Relaxed structures from a DFT study of C on Si's site next to a vacancy of O in SiO2 (P3221)

They can include metastable forms and reference structures, such as a clean host or a free molecule. Learned potentials proposed many of the starting structures, and made any amorphous part.

A periodic cell (CO95Si47, charge +2), relaxed in HSE06:
143
Lattice="-12.2981 4.2602 0 -2.4596 -12.7805 0 7.3788 4.2602 10.8321" pbc="T T T"
Si -3.583 -6.329 0.032
Si -10.988 -1.966 0.002
Si -1.165 -1.989 0.034
Si -8.532 2.25 0.021
O -12.237 -6.074 0.538
O -4.665 -10.235 0.617
O -9.536 -1.731 0.646
O -4.621 -1.726 0.646
O -7.177 -6.09 0.705
O -2.177 -5.978 0.722
O -11.999 2.523 0.659
O -7.078 2.51 0.659
O -9.722 -6.763 0.959
O -4.663 -6.785 1.135
O -12.006 -2.479 1.149
O -7.079 -2.512 1.14
O -4.604 1.799 1.143
O -2.16 -2.439 1.218
O -9.541 1.765 1.173
Si -11.089 -6.52 1.725
Si -6.103 -6.551 1.812
Si -1.137 -6.489 1.837
Si -8.527 -2.256 1.79
Si -3.646 -2.27 1.804
Si -10.999 1.995 1.815
Si -6.076 2 1.812
Si -4.182 -10.661 2.036
O -11.632 -7.856 2.392
O -4.164 -3.673 2.385
O -9.07 -3.639 2.414
O 0.776 -3.644 2.448
O -6.557 0.607 2.444
O -1.794 0.618 2.447
O -6.547 -7.961 2.468
O -1.675 -7.882 2.466
O -11.025 -5.319 2.778
O -3.483 -9.645 2.956
O -6.018 -5.432 2.966
O -1.053 -5.418 3.028
O -8.431 -1.155 2.965
O -3.619 -1.184 3.015
O 1.362 -1.148 2.981
O -5.989 3.107 2.979
Si -10.049 -4.249 3.534
Si -7.521 -8.531 3.627
Si -5.073 -4.28 3.573
Si -0.12 -4.259 3.639
Si -7.497 -0.017 3.606
Si -9.995 4.245 3.622
Si -2.56 -8.464 3.663
Si -2.695 -0.069 3.673
O -8.442 -7.372 4.236
O -10.946 -3.103 4.219
O -5.983 -3.125 4.224
O -8.427 1.13 4.246
O -3.543 1.177 4.235
O -3.578 -7.416 4.307
O -1.075 -3.127 4.273
O 1.373 1.117 4.286
O -9.176 -4.941 4.695
O -4.113 -4.879 4.72
O -8.98 3.636 4.713
O -1.654 -9.162 4.773
O 0.836 -4.86 4.79
O -6.562 -0.63 4.772
O -1.679 -0.624 4.764
O -4.14 3.637 4.799
Si -8.566 -6.252 5.393
Si 1.316 -6.267 5.408
Si -3.64 -6.238 5.427
Si -6.046 -2.021 5.391
Si -1.122 -1.998 5.414
Si 1.323 2.244 5.442
Si -8.495 2.252 5.398
Si -3.608 2.269 5.444
O -2.173 -6.033 6.044
O 0.342 -1.724 6.006
O -2.128 2.508 6.014
O -7.132 -5.926 6.059
O -9.527 -1.802 6.08
O -4.591 -1.779 6.052
O -7.046 2.446 6.078
O 2.78 2.496 6.06
O 0.295 -6.766 6.553
O -4.668 -6.643 6.603
O -7.043 -2.54 6.552
O 2.787 -2.472 6.561
O -2.109 -2.446 6.606
O -4.579 1.739 6.608
O 0.314 1.778 6.604
O -7.073 5.994 6.565
Si -1.159 -6.527 7.196
Si -6.13 -6.397 7.232
Si -8.498 -2.324 7.198
Si -3.572 -2.217 7.217
Si 1.319 -2.246 7.177
Si -6.035 2.001 7.247
Si -1.152 2.029 7.212
Si 3.776 1.975 7.219
O 0.787 -3.638 7.789
O 3.244 0.591 7.837
O -1.703 0.651 7.83
O -1.677 -7.897 7.857
O -9.018 -3.694 7.857
O -4.049 -3.603 7.899
O -6.499 0.606 7.94
O -4.171 5.02 7.915
O -1.097 -5.391 8.343
O 3.951 -5.501 8.407
O -6.046 -5.231 8.38
O 1.351 -1.152 8.358
O -3.561 -1.11 8.397
O -5.969 3.146 8.372
O 3.857 3.08 8.394
O -1.118 3.153 8.363
Si -0.163 -4.233 8.943
Si 2.331 -8.555 9.014
Si -4.978 -4.235 9.024
Si -7.423 -0.104 9.027
Si 2.333 -0.051 9.001
Si -2.603 0.045 9.012
Si -5.074 4.306 9.045
Si -0.152 4.264 9.016
O 1.397 -7.381 9.625
O -1.083 -3.089 9.592
O -5.844 -2.902 9.668
O 1.442 1.08 9.711
O -3.55 1.154 9.687
O -6.045 5.393 9.728
O -1.065 5.421 9.675
O 4.012 -3.343 9.879
O 0.77 -4.86 10.114
O 3.299 -0.775 10.069
O -1.647 -0.584 10.148
O 0.784 3.603 10.149
O -4.157 -4.867 10.233
O -6.362 -0.82 10.175
O -4.12 3.671 10.179
O 5.712 3.659 10.211
C -5.66 -1.863 10.39
Si 1.229 -6.251 10.734
Si -1.191 -1.994 10.766
Si 1.314 2.24 10.821

A periodic cell (CO95Si47, charge +1, net moment 1 μB), relaxed in HSE06:
143
Lattice="-12.2981 4.2602 0 -2.4596 -12.7805 0 7.3788 4.2602 10.8321" pbc="T T T"
Si -6.076 -2 0.004
Si -10.969 -1.922 0.006
Si -8.526 2.229 0.053
C -13.364 -6.894 0.302
O -4.551 -10.376 0.586
O -12.212 -6.405 0.567
O -2.168 -6.002 0.639
O -4.619 -1.745 0.639
O -11.993 2.496 0.64
O -7.152 -6.023 0.707
O -9.522 -1.686 0.663
O -7.069 2.485 0.678
O -2.018 -10.996 1.123
O -9.664 -6.766 1.052
O -4.646 -6.729 1.128
O -11.995 -2.423 1.149
O -7.081 -2.506 1.162
O -2.156 -2.508 1.155
O -9.543 1.743 1.203
O -4.581 1.762 1.177
Si -3.58 -10.799 1.778
Si -11.046 -6.588 1.808
Si -6.083 -6.506 1.814
Si -1.153 -6.467 1.798
Si -8.53 -2.238 1.808
Si -3.608 -2.236 1.794
Si -11.01 1.993 1.822
Si -6.041 1.991 1.825
O -1.647 -7.861 2.436
O -9.098 -3.619 2.417
O -11.501 -7.927 2.531
O -6.556 -7.903 2.458
O -4.145 -3.595 2.458
O 0.747 -3.62 2.486
O -6.563 0.616 2.475
O -1.521 0.599 2.468
O -11.046 -5.323 2.781
O -3.449 -9.648 2.869
O -3.49 -1.087 2.922
O -5.994 -5.388 2.969
O -1.118 -5.371 2.974
O -8.441 -1.144 2.985
O 1.352 -1.121 2.959
O -5.967 3.118 2.973
Si -10.069 -4.251 3.533
Si -7.492 -8.522 3.614
Si -2.572 -8.492 3.591
Si -0.179 -4.252 3.646
Si -5.063 -4.243 3.61
Si -7.513 0.002 3.627
Si -2.537 0.006 3.606
Si -10.013 4.232 3.675
O -8.436 -7.382 4.242
O -10.997 -3.131 4.212
O -3.444 1.193 4.199
O -3.543 -7.399 4.266
O -6.011 -3.126 4.277
O -1.121 -3.139 4.323
O -8.452 1.144 4.264
O 1.356 1.138 4.271
O -1.654 -9.136 4.742
O -9.179 -4.946 4.68
O -4.102 -4.87 4.743
O 0.769 -4.893 4.779
O -6.594 -0.618 4.796
O -1.676 -0.636 4.804
O -9.088 3.615 4.826
O -4.106 3.653 4.782
Si -8.567 -6.256 5.386
Si -3.619 -6.251 5.407
Si 1.277 -6.289 5.395
Si -6.087 -2.004 5.43
Si -8.531 2.236 5.446
Si -3.579 2.266 5.399
Si 1.314 2.278 5.42
Si -1.182 -2.016 5.477
O -9.549 -1.828 6.012
O 2.78 2.511 6.032
O -2.175 -6.027 6.079
O -7.135 -5.925 6.058
O -4.631 -1.765 6.07
O 0.281 -1.784 6.102
O -7.075 2.499 6.074
O -2.138 2.522 6.064
O -4.603 1.729 6.523
O 0.288 -6.78 6.569
O -4.662 -6.669 6.567
O -7.082 -2.5 6.601
O -2.2 -2.486 6.649
O 2.761 -2.527 6.598
O 0.322 1.813 6.597
O -7.083 5.999 6.555
Si -1.157 -6.527 7.228
Si -6.118 -6.433 7.204
Si -8.556 -2.264 7.203
Si 1.309 -2.275 7.245
Si -6.04 1.995 7.203
Si -1.138 2.039 7.231
Si 3.764 1.992 7.203
Si -3.651 -2.173 7.272
O 3.216 0.621 7.835
O -1.679 -7.9 7.88
O 0.807 -3.662 7.885
O -9.046 -3.639 7.88
O -6.571 0.618 7.856
O -1.638 0.654 7.872
O -4.152 4.965 7.852
O -4.25 -3.454 8.062
O 3.786 -5.369 8.332
O -1.069 -5.412 8.393
O -6.046 -5.313 8.392
O 1.376 -1.152 8.401
O -3.582 -1.009 8.373
O -5.931 3.113 8.36
O -1.101 3.15 8.397
O 3.851 3.099 8.371
Si 2.313 -8.539 9.023
Si -0.124 -4.282 9.039
Si -7.534 -0.004 9.003
Si 2.306 0.009 9.017
Si -2.589 0.069 9.028
Si -5.051 4.29 9.008
Si -0.15 4.27 9.045
Si -5.091 -4.271 9.129
O 1.359 -7.412 9.665
O -1.061 -3.139 9.679
O 3.839 -3.116 9.674
O 1.375 1.147 9.671
O -3.505 1.206 9.695
O -6.017 5.399 9.661
O -1.081 5.419 9.69
O -6.167 -3.267 10.039
O 0.817 -4.903 10.198
O -1.68 -0.62 10.166
O 3.262 -0.599 10.164
O 0.775 3.644 10.204
O 5.711 3.637 10.192
O -4.096 3.71 10.171
O -4.161 -4.895 10.264
Si 1.322 -6.295 10.82
Si -1.178 -2.002 10.808
Si 3.76 -1.978 10.819
Si 6.222 2.247 10.827

A periodic cell (CO95Si47), relaxed in HSE06:
143
Lattice="-12.2981 4.2602 0 -2.4596 -12.7805 0 7.3788 4.2602 10.8321" pbc="T T T"
Si -8.537 2.286 0.026
C -13.902 -6.448 0.217
O -4.541 -10.388 0.464
O -4.602 -1.672 0.624
O -11.968 2.463 0.64
O -10.15 -6.643 0.732
O -9.48 -1.656 0.666
O -7.071 2.535 0.655
O -2.291 -6.043 0.777
O -4.871 -6.717 0.908
O -7.502 -6.212 0.935
O -12.816 -6.307 1.062
O -2.143 -2.553 1.059
O -7.049 -2.527 1.132
O -12.011 -2.261 1.095
O -4.587 1.768 1.15
O -9.507 1.706 1.179
Si -3.31 -10.789 1.436
Si -3.549 -2.173 1.738
Si -11.371 -6.509 1.763
Si -6.19 -6.54 1.803
Si -1.134 -6.391 1.831
Si -8.496 -2.26 1.789
Si -10.957 2 1.815
Si -6.043 2.025 1.796
O -1.299 0.675 2.318
O -9.096 -3.633 2.376
O -4.118 -3.502 2.431
O -3.184 -9.617 2.549
O 0.805 -3.593 2.524
O -6.576 0.658 2.463
O -11.406 -7.871 2.622
O -6.424 -7.931 2.58
O -1.436 -7.769 2.576
O -11.094 -5.276 2.773
O -5.98 -5.334 2.847
O -3.318 -0.981 2.792
O -5.951 3.157 2.939
O -1.126 -5.249 2.959
O -8.383 -1.185 2.98
O 1.452 -1.121 2.95
Si -2.486 -8.533 3.511
Si -10.087 -4.244 3.497
Si -5.024 -4.239 3.531
Si -2.345 0.119 3.453
Si -7.484 -0.016 3.614
Si -7.468 -8.532 3.65
Si -0.164 -4.186 3.666
Si -9.906 4.204 3.705
O -3.29 1.279 4.073
O -3.543 -7.509 4.206
O -8.384 -7.35 4.233
O -10.94 -3.065 4.19
O -5.961 -3.16 4.264
O -1.107 -3.069 4.329
O -8.453 1.066 4.299
O 1.412 1.029 4.376
O -4.038 -4.944 4.588
O -1.677 -9.232 4.707
O -9.196 -4.933 4.652
O -1.59 -0.551 4.72
O 0.746 -4.859 4.813
O -6.535 -0.641 4.757
O -8.97 3.543 4.839
O -4.199 3.589 4.869
Si -3.611 -6.314 5.31
Si 1.286 -6.258 5.396
Si -8.551 -6.22 5.366
Si -6.077 -2.038 5.408
Si -3.561 2.203 5.373
Si 1.332 2.236 5.436
Si -1.198 -1.93 5.464
Si -8.518 2.142 5.498
O -2.163 -6.107 5.986
O -7.138 -5.84 6.048
O 2.793 2.544 6.034
O -9.564 -1.758 6.059
O -4.661 -1.778 6.107
O 0.252 -1.718 6.127
O -2.144 2.531 6.062
O -7.085 2.25 6.219
O 0.293 -6.795 6.549
O -4.669 -6.598 6.496
O -7.119 -2.556 6.518
O -4.571 1.539 6.458
O -7.066 6.003 6.525
O 2.697 -2.569 6.598
O -2.237 -2.401 6.621
O 0.34 1.838 6.639
Si -1.169 -6.552 7.175
Si -6.099 -6.327 7.192
Si -8.55 -2.286 7.193
Si 3.782 1.979 7.175
Si -1.136 2.071 7.227
Si 1.261 -2.269 7.252
Si -3.68 -2.152 7.32
Si -5.944 1.822 7.279
O -1.671 -7.922 7.849
O 3.206 -7.919 7.832
O 3.214 0.591 7.755
O -4.112 5.036 7.789
O 0.717 -3.638 7.884
O -1.63 0.684 7.855
O -6.359 0.496 8.118
O -4.292 -3.375 8.173
O -1.129 -5.417 8.323
O -5.76 3.055 8.309
O 3.911 -5.444 8.355
O -6.05 -5.233 8.393
O 1.376 -1.162 8.417
O -3.575 -0.955 8.38
O 3.869 3.037 8.386
O -1.131 3.188 8.388
Si -4.957 4.299 8.937
Si 2.315 -8.571 9.006
Si -0.203 -4.302 9.022
Si 2.36 -0.02 8.977
Si -2.555 0.094 9.025
Si -0.152 4.292 9.028
Si -7.413 -0.186 9.155
Si -5.233 -4.125 9.257
O -5.96 5.365 9.613
O 1.331 -7.474 9.651
O -1.157 -3.199 9.699
O 1.478 1.121 9.689
O -3.453 1.226 9.722
O -1.04 5.477 9.657
O 3.974 -3.268 9.762
O 3.385 -0.682 10.026
O 0.766 -4.952 10.138
O -6.317 -3.204 10.097
O -1.578 -0.61 10.093
O 5.755 3.614 10.145
O -3.962 3.771 10.092
O 0.765 3.622 10.17
O -4.249 -4.858 10.307
O -6.647 -0.962 10.372
Si 1.32 -6.321 10.779
Si 3.738 -2.053 10.789
Si -1.397 -2.046 10.799
Si 6.272 2.221 10.775
Si 1.337 2.263 10.816
Si -3.541 2.401 10.817

A periodic cell (CO95Si47), relaxed in HSE06:
143
Lattice="-12.2981 4.2602 0 -2.4596 -12.7805 0 7.3788 4.2602 10.8321" pbc="T T T"
Si -6.054 -1.998 0.002
Si -8.46 2.186 0.018
O -4.625 -10.412 0.322
C -12.866 -6.921 0.601
O -2.241 -6.103 0.629
O -4.595 -1.704 0.599
O -9.466 -1.656 0.656
O -7.021 2.401 0.681
O -11.989 2.523 0.657
O -9.93 -6.816 0.804
O -7.349 -6.209 0.88
O -4.757 -6.69 1.083
O -2.15 -2.562 1.091
O -11.992 -2.244 1.112
O -9.52 1.755 1.14
Si -3.278 -10.354 1.215
O -7.046 -2.513 1.174
O -4.564 1.751 1.214
O -1.583 -11.03 1.311
Si -11.218 -6.674 1.715
Si -1.148 -6.34 1.783
Si -8.508 -2.257 1.802
Si -3.533 -2.074 1.757
Si -10.96 2.015 1.804
Si -6.126 -6.509 1.888
Si -6.011 1.981 1.866
O -1.311 1.075 2.255
O -3.364 -9.251 2.4
O -9.136 -3.633 2.365
O -11.453 0.649 2.472
O -11.134 -5.325 2.608
O -4.145 -3.305 2.584
O -3.224 -0.782 2.649
O -6.536 0.628 2.564
O -11.355 -7.958 2.654
O -6.424 -7.871 2.696
O -1.408 -7.644 2.667
O -1.209 -5.111 2.82
O -5.974 -5.25 2.882
O -5.951 3.174 2.946
O -8.411 -1.18 2.994
O 1.477 -1.155 2.982
Si -2.264 0.342 3.326
Si -10.159 -4.287 3.43
Si -2.559 -8.407 3.485
Si -0.179 -4.157 3.592
Si -5.056 -4.139 3.601
Si -7.482 -8.539 3.716
Si -7.518 -0.024 3.665
Si -9.888 4.163 3.752
O -3.321 1.289 4.141
O -3.586 -7.401 4.236
O -11.035 -3.146 4.15
O -8.411 -7.368 4.296
O -1.027 -2.978 4.266
O -8.483 1.09 4.3
O -6.062 -3.15 4.373
O 1.449 1.028 4.355
O -1.432 -0.416 4.523
O -1.813 -9.28 4.615
O -9.295 -4.994 4.592
O -4.054 -4.836 4.65
O 0.674 -4.93 4.72
O -6.637 -0.637 4.859
O -8.957 3.537 4.907
O -4.299 3.543 4.965
Si 1.222 -6.308 5.339
Si -3.657 -6.227 5.342
Si -1.12 -1.772 5.33
Si -8.63 -6.22 5.395
Si 1.252 2.239 5.389
Si -6.159 -2.021 5.511
Si -8.536 2.113 5.549
Si -3.657 2.149 5.461
O -2.212 -6.065 6.024
O -9.62 -1.817 5.994
O -7.255 -5.774 6.134
O 0.283 -1.621 6.109
O 2.681 2.585 6.055
O -4.731 -1.733 6.171
O -2.268 2.513 6.191
O -7.139 2.149 6.333
O 0.239 -6.808 6.518
O -4.746 -6.531 6.493
O -2.219 -2.187 6.452
O -4.658 1.443 6.546
O -7.176 6.004 6.521
O 2.647 -2.605 6.6
O -7.179 -2.521 6.648
O 0.251 1.79 6.561
Si -1.207 -6.564 7.175
Si -6.153 -6.256 7.222
Si 1.225 -2.261 7.249
Si -8.656 -2.232 7.226
Si -3.608 -2.098 7.246
Si -1.178 2.009 7.249
Si 3.677 1.986 7.179
Si -6.01 1.743 7.423
O -1.706 -7.951 7.823
O 0.658 -3.66 7.804
O 3.121 0.594 7.772
O 3.11 -7.861 7.888
O -1.626 0.605 7.884
O -4.145 5.119 7.85
O -4.029 -3.473 7.997
O -1.173 -5.438 8.33
O 3.729 -5.324 8.32
O -5.764 3.064 8.332
O -5.972 -5.13 8.412
O -3.552 -1.03 8.446
O -6.455 0.498 8.388
O 3.804 3.028 8.393
O -1.09 3.088 8.437
O 1.351 -1.201 8.464
Si 2.226 -8.573 9.031
Si -0.226 -4.31 8.978
Si 2.277 -0.001 9.012
Si -0.134 4.229 9.027
Si -4.972 4.309 8.965
Si -4.89 -4.176 9.141
Si -2.557 0.062 9.071
Si 4.587 -4.368 9.313
O -1.114 -3.13 9.614
O 3.68 -3.052 9.607
O 1.175 -7.53 9.661
O 1.358 1.146 9.668
O -3.461 1.21 9.734
O -5.973 5.357 9.666
O -1.062 5.376 9.659
O 0.671 -4.975 10.133
O 5.7 3.607 10.143
O -3.943 3.77 10.085
O -3.973 -4.931 10.195
O -5.623 -3.046 10.197
O -1.608 -0.601 10.194
O 3.264 -0.546 10.167
O 0.793 3.642 10.199
O 4.897 -5.114 10.713
Si 1.235 -6.352 10.762
Si -1.271 -2.054 10.793
Si 3.68 -1.973 10.795
Si 6.244 2.237 10.802
Si -3.533 2.403 10.818

A periodic cell (CO95Si47, charge -1, net moment 1 μB), relaxed in HSE06:
143
Lattice="-12.2981 4.2602 0 -2.4596 -12.7805 0 7.3788 4.2602 10.8321" pbc="T T T"
Si -3.475 -6.527 0.027
Si -6.011 -2.093 0.022
Si -8.526 2.267 0.037
O -12.374 -5.958 0.497
O -4.631 -10.307 0.65
O -9.54 -1.701 0.638
O -11.992 2.452 0.633
O -4.626 -1.655 0.712
O -7.087 2.568 0.692
O -7.268 -6.083 0.769
O -2.246 -5.886 0.87
O -4.726 -6.799 1.023
O -9.861 -6.657 0.984
O -2.101 -11.058 1.053
O -7.091 -2.505 1.147
O -2.16 -2.494 1.138
O -12.022 -2.394 1.138
O -4.638 1.749 1.125
O -9.531 1.772 1.2
Si -11.314 -6.384 1.649
Si -3.532 -10.771 1.729
Si -6.111 -6.554 1.783
Si -8.545 -2.243 1.786
Si -3.591 -2.217 1.811
Si -10.996 2.009 1.82
Si -6.068 2.008 1.81
Si -1.138 -6.454 1.883
O -11.683 -7.749 2.427
O -9.096 -3.619 2.406
O -4.131 -3.608 2.406
O -6.608 0.623 2.426
O -6.556 -7.93 2.494
O -1.612 -7.855 2.507
O 0.806 -3.622 2.502
O -1.58 0.65 2.461
O -11.125 -5.214 2.777
O -3.458 -9.645 2.892
O -5.956 -5.415 2.916
O -8.462 -1.141 2.958
O -3.469 -1.117 2.974
O 1.34 -1.117 2.963
O -5.969 3.095 2.992
O -0.996 -5.411 3.099
Si -10.087 -4.226 3.529
Si -7.509 -8.537 3.64
Si -2.573 -8.518 3.612
Si -5.042 -4.263 3.56
Si -7.525 -0.001 3.601
Si -2.551 0.046 3.598
Si -10.029 4.292 3.603
Si -0.097 -4.227 3.693
O -5.982 -3.136 4.212
O -3.528 1.171 4.207
O -8.452 -7.399 4.261
O -3.543 -7.419 4.293
O -1.091 -3.104 4.279
O -10.853 -3.024 4.287
O -8.453 1.132 4.258
O 1.321 1.09 4.36
O -9.197 -4.967 4.65
O -4.083 -4.879 4.698
O -6.586 -0.645 4.737
O -9.01 3.644 4.677
O -1.656 -9.152 4.777
O -1.684 -0.59 4.802
O -4.148 3.636 4.823
O 0.854 -4.8 4.865
Si -8.578 -6.252 5.384
Si -3.625 -6.249 5.406
Si -6.094 -2.033 5.386
Si -1.209 -1.989 5.438
Si -3.649 2.23 5.421
Si -8.526 2.278 5.396
Si 1.36 -6.204 5.49
Si 1.3 2.263 5.46
O -7.14 -5.916 6.038
O -2.181 2.48 6.034
O -2.181 -6.017 6.076
O -4.657 -1.775 6.058
O 0.242 -1.759 6.077
O -7.088 2.512 6.067
O 2.764 2.494 6.082
O -9.541 -1.683 6.243
O -7.117 -2.588 6.487
O 2.716 -2.442 6.525
O 0.286 -6.747 6.569
O -4.676 -6.633 6.564
O -2.226 -2.504 6.579
O -4.657 1.692 6.55
O 0.303 1.844 6.65
O -7.084 6.026 6.573
Si -1.161 -6.505 7.223
Si -6.13 -6.379 7.217
Si 1.275 -2.252 7.203
Si -3.667 -2.21 7.25
Si -6.115 1.94 7.246
Si 3.768 1.987 7.24
Si -1.184 2.056 7.218
Si -8.467 -2.278 7.319
O -9.07 -3.697 7.827
O -1.676 -7.883 7.874
O 0.781 -3.626 7.882
O -6.716 0.636 7.904
O 3.26 0.596 7.861
O -1.655 0.68 7.882
O -4.156 5.004 7.852
O -4.213 -3.514 8.006
O 1.324 -1.116 8.342
O -3.541 -1.037 8.335
O -5.936 3.129 8.338
O -1.179 3.216 8.336
O -1.089 -5.386 8.38
O -6.072 -5.265 8.383
O 3.836 3.085 8.417
O -8.173 -1.345 8.572
Si 2.32 -8.533 9.021
Si -0.159 -4.248 9.037
Si 2.439 -0.174 9.015
Si -2.609 0.063 9.02
Si -0.136 4.232 9.017
Si -5.062 4.299 8.984
Si -5.153 -4.166 9.15
Si -6.963 -0.406 9.29
O 1.383 -7.382 9.65
O -1.113 -3.126 9.685
O -3.529 1.2 9.681
O -6.032 5.402 9.651
O 3.459 -1.097 9.835
O -0.992 5.352 9.78
O -6.111 -3.136 9.913
O 1.645 0.885 9.928
O 0.826 3.429 10.023
O -1.651 -0.583 10.141
O -4.102 3.712 10.147
O -4.163 -4.92 10.182
O 0.778 -4.884 10.185
O 4.374 -3.64 10.215
O 5.711 3.644 10.192
Si 1.311 -6.268 10.817
C -6.263 -2.04 10.791
Si -1.285 -1.993 10.825
Si -3.618 2.334 10.819
Si 6.228 2.255 10.815

A periodic cell (CO95Si47, charge -2), relaxed in HSE06:
143
Lattice="-12.2981 4.2602 0 -2.4596 -12.7805 0 7.3788 4.2602 10.8321" pbc="T T T"
Si -8.775 -6.387 0.014
Si -6.025 -1.999 0.001
Si -1.094 -1.985 0.009
O -4.536 -10.422 0.326
C -12.863 -7.12 0.591
O -9.483 -1.72 0.623
O -4.569 -1.712 0.608
O -6.96 2.503 0.618
O -2.294 -6.127 0.708
O -11.949 2.526 0.672
O -10.052 -6.866 0.812
O -7.455 -6.268 0.931
O -4.84 -6.71 1.029
O -2.117 -2.488 1.143
O -12.019 -2.265 1.075
O -9.442 1.895 1.136
O -1.85 -11.462 1.152
Si -3.147 -10.455 1.218
O -7.031 -2.459 1.177
O -4.526 1.77 1.199
Si -11.479 -6.626 1.593
Si -1.14 -6.332 1.806
Si -8.508 -2.243 1.793
Si -3.534 -2.099 1.79
Si -5.988 2.02 1.81
Si -10.88 2.121 1.814
Si -6.187 -6.536 1.874
O -1.502 1.068 2.344
O -3.242 -9.328 2.421
O -9.045 -3.614 2.416
O -11.125 -5.215 2.519
O -4.131 -3.405 2.518
O -11.325 0.717 2.478
O -6.564 0.662 2.461
O -6.408 -7.894 2.715
O -1.392 -7.565 2.78
O -1.118 -5.033 2.755
O -3.333 -0.87 2.787
O -11.377 -7.663 2.884
O -6.011 -5.269 2.859
O -8.45 -1.105 2.933
O 1.537 -1.102 3.026
O -5.929 3.153 2.953
Si -10.16 -4.295 3.388
Si -2.375 0.311 3.405
Si -2.522 -8.441 3.51
Si -5.063 -4.18 3.567
Si -0.087 -4.102 3.553
Si -7.522 0.027 3.593
Si -7.479 -8.55 3.727
Si -9.886 4.268 3.799
O -10.966 -3.098 4.134
O -0.95 -2.928 4.218
O -3.461 1.221 4.232
O -3.594 -7.464 4.26
O -8.413 -7.383 4.292
O -6.025 -3.137 4.321
O -8.449 1.146 4.271
O 1.331 0.957 4.519
O -9.318 -5.001 4.589
O -4.083 -4.896 4.621
O -1.515 -0.412 4.61
O -1.772 -9.268 4.675
O 0.703 -4.899 4.713
O -6.622 -0.62 4.753
O -8.955 3.58 4.948
O -4.296 3.552 4.99
Si -3.68 -6.273 5.346
Si 1.239 -6.288 5.329
Si -1.131 -1.784 5.337
Si -8.639 -6.22 5.371
Si -6.138 -1.986 5.439
Si -8.548 2.143 5.538
Si -3.688 2.153 5.512
Si 1.242 2.238 5.46
O -2.243 -6.059 6.037
O -9.636 -1.77 6.048
O -7.252 -5.785 6.091
O -4.714 -1.662 6.089
O 2.695 2.573 6.085
O 0.245 -1.611 6.159
O -2.269 2.486 6.204
O -2.236 -2.299 6.402
O -7.167 2.147 6.359
O 0.216 -6.814 6.468
O -4.774 -6.586 6.485
O -7.154 5.998 6.528
O 2.616 -2.628 6.551
O -7.175 -2.477 6.563
O -4.674 1.505 6.632
O 0.263 1.869 6.68
Si -1.213 -6.569 7.163
Si -6.178 -6.263 7.214
Si -8.619 -2.211 7.229
Si -3.636 -2.149 7.176
Si 3.708 1.991 7.194
Si 1.224 -2.268 7.253
Si -1.199 2.015 7.302
Si -6.047 1.772 7.469
O -1.735 -7.953 7.805
O 0.656 -3.654 7.83
O -4.12 -3.539 7.81
O 3.163 0.606 7.813
O -4.204 5.11 7.833
O 3.162 -7.86 7.868
O -1.617 0.601 7.926
O -1.121 -5.473 8.338
O 3.799 -5.341 8.351
O -6.017 -5.152 8.384
O -3.527 -1.083 8.371
O -6.432 0.511 8.411
O 3.847 3.049 8.394
O -5.856 3.103 8.377
O 1.4 -1.209 8.461
O -1.145 3.11 8.48
Si 2.281 -8.554 9.027
Si -0.21 -4.325 9.009
Si 2.312 -0.014 9.032
Si -0.135 4.228 9.033
Si -4.996 4.318 8.983
Si -4.95 -4.111 9.089
Si -2.58 -0.001 9.067
Si 4.649 -4.383 9.367
O 3.706 -3.058 9.597
O 1.235 -7.508 9.657
O -1.129 -3.186 9.656
O 1.376 1.111 9.702
O -3.494 1.159 9.704
O -1.027 5.345 9.733
O -5.96 5.362 9.732
O -3.903 -4.944 9.97
O -5.554 -2.914 9.979
O -3.938 3.727 10.047
O 0.74 -4.97 10.135
O 0.858 3.62 10.141
O 5.737 3.617 10.14
O -1.648 -0.666 10.196
O 3.293 -0.563 10.184
Si 1.329 -6.338 10.775
O 4.967 -5.041 10.773
Si 3.665 -2.009 10.805
Si -3.551 2.351 10.784
Si -1.039 6.549 10.798
